{"compound": "monoclinic InIrO4", "space_group": "#14", "method": "r2SCAN meta-GGA", "E_f [eV atom⁻¹]": -1.23}